Computed values

We ran DFT-LDA on La4Se3O (Pm-3m, cubic) and found that its volume is 24.6 Å³/atom. When Sn8GeSi (I-4, tetragonal) is calculated with HSE, the volume is 32.1 Å³/atom.